Compound  Symmetry  System  Method  Remark  Result
monoclinic HfO2  -  As_{Hf}, q = +1, defect density 1×10²⁰ cm⁻³, without phonon-carrier scattering  HSE06 (partly with r2SCAN force constants) + T-matrix and Boltzmann transport  the same calculation in r2SCAN missed its lab check on dopants that give free carriers; the defect's scattering is probably a little low; the host's anharmonic force constants fit less well than usual  mean defect-induced phonon scattering rate at 1.5 THz 2.3 ns⁻¹; mean defect-induced phonon scattering rate at 2 THz 9.2 ns⁻¹; mean defect-induced phonon scattering rate at 3 THz 63 ns⁻¹; mean defect-induced phonon scattering rate at 4 THz 73 ns⁻¹; mean defect-induced phonon scattering rate at 6 THz 87 ns⁻¹; mean defect-induced phonon scattering rate at 8 THz 150 ns⁻¹
amorphous In-Ga-Zn oxide (In:Ga:Zn = 1:3:2)  -  O atom (bonded to 2 In, 1 Ga and 1 Zn; to 1 In, 1 Ga and 2 Zn without the defect; 3.95 Å from the defect) at interstitial H (charge +1; as a hydroxyl; nearest metals Zn at 2.3 Å, In at 2.6 Å, Ga at 2.8 Å, Zn at 2.9 Å and Ga at 2.9 Å)  LAK on r2SCAN geometries  such values missed their lab check; a learned potential made the glass; includes a lasting rearrangement of the glass  ¹⁷O quadrupolar coupling constant C_Q 2.95 MHz
clean InAs(111)B-(2×2) surface  -  reaction PH2C(CH3)3(g) → PHC(CH3)3* + H* (dissociative adsorption) at two atoms of one trimer (bare As and bare As), surface supercell of 1.92 nm²  RPBE//r2SCAN+rVV10  r2SCAN+rVV10 missed its lab check on barriers; a lower path may exist  barrier height referenced to the adsorbed state 1.45 eV; relative energy of the transition state (zero = separated reactants) 1.68 eV; activation energy for the back reaction 1.12 eV; ΔE‡_overall, largest rise from any state to a subsequent one 1.68 eV
pristine Ir(111)  -  ordered monolayer of the thiol C11H24S (R-SH → RS* + ½ H2, R = undecyl)  optB88-vdW on rev-vdW-DF2 geometries  not checked against measurements; a thicker slab probably binds a little more strongly; a small difference, which magnifies errors  differential reaction energy per molecule from 3.93 to 4.49 molecules/nm² (negative = favorable) -2.3 eV; differential reaction energy per molecule from 4.49 to 5.24 molecules/nm² (negative = favorable) -1.7 eV
the aqueous cleavage of the Hf-O bond of Hf(OH)3-OZr(OH)3 (a cluster model of doped or mixed HfO2) by H2O2 (keeping its O-O bond)  -  3 further explicit waters, etchant at 1 mol/L, a path on which the metal first binds the new group  ωB97M-V/SMD//B3LYP-D4  this method missed its lab check; in ωB97M-V/SMD it lies below a neighboring minimum, so is no barrier from that side; includes the metal's uptake of water; the metal may hold too few waters; forms with a further bridge, which can be much lower, were left out  G(TS3, H transfer) − G(isolated reactants) at 25 °C -115.5 kJ mol⁻¹
pristine Co(0001)  -  surface Co atom (bonded to 9 Co, and to B and Cl of the adsorbate; 0.1 Å above the adsorbate-free surface's top heavy atom; one of 3 alike) beside intact adsorbed BCl3, adsorbed at an areal density of 1.19/nm²  RPBE ΔSCF on r2SCAN+rVV10 geometries  its lab check passed, but had no case like this; at best metastable, as a reacted form is lower; about the mean of a spin-split line  Co 2p3/2 binding energy shift relative to the substrate peak -0.11 eV
amorphous InGaZnO4 (cooled at 3 K/ps)  -  O atom (bonded to 3 In and 1 Zn; 2.66 Å from the defect) at an O vacancy with one H 4.4 Å away (charge +1; as H on metal; the missing O was bonded to 2 Ga and 1 Zn; the metals nearest to the vacant site are Ga at 1.8 Å, Ga at 2.0 Å, Zn at 2.7 Å, Zn at 2.9 Å and Zn at 3.2 Å)  LAK on r2SCAN geometries  such values missed their lab check; a learned potential made the glass  ¹⁷O quadrupolar coupling constant C_Q -1.38 MHz
clean Ge(111)-(2×2) adatom reconstruction  -  reaction InCl3(g) → InCl2* + Cl* (dissociative adsorption; InCl2 goes to the Ge rest atom and Cl to the Ge adatom) at an adatom and the nearest rest atom (bare Ge and bare Ge), surface supercell of 1.66 nm²  HSE06-D3(BJ)//r2SCAN+rVV10  not checked against measurements  E_ads of the unreacted molecule (negative = bound) -2.30 eV; reaction energy relative to the separated reactants -2.03 eV
β-Si3N4  P6_3/m, hexagonal  Al_{Si}–V_{N} pair, nitrogen site having 3 silicon neighbours, mean distance 1.73 Å, excess of spin-up over spin-down worth 1 μB at charge +1 and 0 μB at charge 0  HSE06 hybrid DFT  one charge is never the lowest (negative U); such energies were too low in their lab check  vertical emission energy for radiative electron capture at charge state +1 3.62 eV; vertical optical transition energy for hole ionization at q = +1 2.15 eV
amorphous In-Zn oxide (In:Zn = 2:1)  -  O atom (bonded to 3 In and 1 Zn; 2.80 Å from the defect) at interstitial H (charge +1; as a hydroxyl; nearest metals Zn at 2.5 Å, In at 2.6 Å, In at 2.6 Å, Zn at 2.7 Å and In at 2.8 Å)  LAK on r2SCAN geometries  such values missed their lab check; a learned potential made the glass  ¹⁷O quadrupolar coupling constant C_Q -1.12 MHz
Sc- and W-codoped o-ZrO2 (Pca2₁), Sc at 12.5% and W at 6.25% of the cation sublattice  -  fully relaxed, single Zr26Sc4W2O64 SQS  r2SCAN meta-GGA  not checked against measurements  unit-cell edge length a 5.286 Å; cell length b 5.053 Å; unit-cell edge c 5.083 Å
amorphous indium-zinc oxide (1:3 In:Zn)  -  O atom (bonded to 3 Zn; 3.10 Å from the defect) at an O vacancy with one H 3.4 Å away (charge -1; as H on metal; the missing O was bonded to 4 Zn; the metals nearest to the vacant site are In at 1.8 Å, Zn at 1.9 Å, Zn at 1.9 Å, Zn at 2.7 Å and Zn at 3.1 Å)  r2SCAN meta-GGA  such values missed their lab check; a learned potential made the glass; it may ionize in a larger cell; metals trap two of the electrons, and in HSE06 such forms are almost never as stable as charge +1  ¹⁷O quadrupolar coupling constant C_Q 3.55 MHz; quadrupolar asymmetry parameter ηQ 0.29
zinc-blende ZnS  F-43m, cubic  Al_{Zn}–V_{Zn} pair, lowest formation energy configuration for each q  HSE06 hybrid DFT  not checked against measurements  ΔE_form at ε_vol = -1.5% (hydrostatic), q = -1, EF at VBM -70 meV; ΔE_form at ε_vol = +1.5% (hydrostatic), q = -1, EF at VBM 53 meV; ΔEf at -2% biaxial strain in the (001) plane, lowest-energy defect orientation, q = -1, EF = E_VBM -152 meV; ΔEf at +2% biaxial strain in the (001) plane, lowest-energy defect orientation, q = -1, EF = E_VBM -63 meV; change in defect formation energy at -1% strain under uniaxial stress along [110] for charge state -1, most favorable orientation, Fermi level at the VBM -63 meV; change in defect formation energy at +1% strain under uniaxial stress along [110] for charge state -1, most favorable orientation, Fermi level at the VBM -18 meV
4H-SiC  -  B_{C}–Cl_{C} pair, 4H polytype, charge +1, spin 1/2, on the hexagonal site of C and the quasi-cubic site of C, about Cs symmetry, nucleus: Si with 3 C at 1.83 to 1.84 Å, 1 Cl at 2.49 Å and 3 Si at 2.61 to 2.62 Å, with the most spin  r2SCAN on HSE06 geometries  the isotropic part lacks core polarization  Fermi-contact hyperfine coupling a for silicon-29 -183 MHz; ²⁹Si dipolar hyperfine coupling T (A∥ = a_iso + 2T) -47.0 MHz
alpha-Al2O3  R-3c, rhombohedral  Hf_{Al}–N_{O} pair, charge -1, spin 1/2, about C1 symmetry, nucleus: O with 4 Al at 1.85 to 1.98 Å, 3.36 Å from the atom with the most spin  HSE06 hybrid DFT  -  smallest-magnitude principal value of the ¹⁷O hyperfine tensor -10.8 MHz; ¹⁷O A-tensor eigenvalue of intermediate magnitude -10.9 MHz; principal component of A(¹⁷O) with the largest absolute value -14.5 MHz; A_iso^core(¹⁷O) 0.53 MHz
antipolar Pbca phase of HfO2 with Sc substituted on 12.5% of the cation sites and 3.12% of the O sites vacant for charge compensation  -  εxx = εyy = -2% referred to the polar phase's (111) plane, this phase's own lowest-energy orientation, one SQS realization, Hf28Sc4O62  r2SCAN+rVV10  -  effective coordination number of Sc 6.3; average bond length of Sc 2.129 Å; effective coordination number of Hf 6.6; average bond length of Hf 2.112 Å; effective coordination number of O 3.4; average bond length of O 2.115 Å
CH3OH* dissociation into CH3* and OH* on Cl-precovered Mo(110) (5.3 Cl/nm²)  -  A = 1.12 nm²  RPBE//rev-vdW-DF2  the layer rearranges into a higher form than its reference, and a lower one may exist; a structure isn't fully relaxed; a lower path, on which other bonds change too, may exist  reverse activation barrier from the separately adsorbed products 2.27 eV
amorphous gallium-zinc oxide (1:2 Ga:Zn)  -  Zn atom (bonded to 3 O and 1 H; to 4 O without the defect; 1.66 Å from the defect) at an O vacancy holding one H (charge +1; as H on metal; the missing O was bonded to 1 Ga and 3 Zn; nearest metals Zn at 1.8 Å, Zn at 1.9 Å, Zn at 2.8 Å, Ga at 3.0 Å and Zn at 3.2 Å)  r2SCAN meta-GGA  not checked against measurements; a learned potential made the glass; includes a lasting rearrangement of the glass; without the cell's charged background, about 0.2 eV higher per unit of positive charge; with the core hole its sign may differ  initial-state Zn 1s core-level binding energy shift relative to the Zn average in the defect-free film 0.82 eV; initial-state contribution to the Zn 1s binding energy shift, referenced to the same atom with no defect present 0.52 eV
amorphous 2:1:2 indium-gallium-zinc oxide  -  Zn atom (bonded to 4 O at 1.89 to 2.11 Å), pristine, quenched model 5  HSE06 on r2SCAN geometries  such values missed their lab check; a learned potential made the glass  C_Q (e²qQ/h) of ⁶⁷Zn 25.8 MHz
monolayer WSe2 capped with amorphous HfO2  -  Hf atom (bonded to 6 O at 1.97 to 2.48 Å; 4.8 Å from the defect's centre; 3.5 Å into the amorphous HfO2 from the interface) at an O vacancy with added H (charge +3; 0.9 Å into the amorphous HfO2 from the interface) in a stack  HSE06 ΔSCF on HSE06+D3(BJ) geometries  atoms' shifts narrowly missed their lab check; one small model of the interface; includes a wider rearrangement of the stack; an unsure alignment; atoms move off their sites; the passivant doesn't stay bonded at the defect; the frozen core made Hf's shifts 21% too large in test molecules  Hf 4f binding energy shift relative to the average inside the defect-free amorphous HfO2 0.50 eV
single Mn atom adsorbed at the B step edge (triangular microfacet) of Re(0001)  -  -  transition-state theory on PBEsol with r2SCAN+rVV10's prefactor  the same calculation in r2SCAN+rVV10 missed its lab check on barriers; only a scale, as the barrier is under 3 kT  Γ_hop per path on the terrace at 100 °C 1.3e+11 s⁻¹; Γ_hop per path on the terrace at 250 °C 2.7e+11 s⁻¹; Γ_hop per path on the terrace at 400 °C 4e+11 s⁻¹
dissociation of Mo(NH)(PF3)4* into Mo(NH)(PF3)3* and PF3* on Mo/N-terminated β-Mo2N(001)  -  -  harmonic transition-state theory on r2SCAN+rVV10//rev-vdW-DF2  the same calculation in rev-vdW-DF2 missed its lab check on barriers; a bond is so stretched that an adsorbate may be little more than its pieces; further bonds break past the saddle  log10 of the rate constant of the forward reaction in s⁻¹ at 200 °C 12.5; log10 of the rate constant of the forward reaction in s⁻¹ at 300 °C 12.5; log10 of the rate constant of the forward reaction in s⁻¹ at 400 °C 12.5
monoclinic ZrO2  P2_1/c, monoclinic  Mg_{Zr}–N_{O} pair, charge 0, spin 1/2, on the O site with 3 Zr at a mean 2.09 Å, about C1 symmetry, nucleus: Zr with 6 O at 2.05 to 2.31 Å and 1 N at 2.26 Å, 2.26 Å from the atom with the most spin  HSE06 hybrid DFT  the isotropic part lacks core polarization  ⁹¹Zr anisotropic hyperfine coupling constant b (A∥ = a + 2b) 0.66 MHz
the aqueous cleavage of the Si-C bond of SiF3-C≡CH (a cluster model of a low-k film, as made or after a plasma) by water  -  3 further explicit waters, in pure water, associative path  ωB97M-V/SMD//B3LYP-D4  this method missed its lab check; in ωB97M-V/SMD it lies below a neighboring minimum, so is no barrier from that side  relative Gibbs energy of TS2 (hydrogen transfer, 25 °C, separated reactants as zero) 3.4 kJ mol⁻¹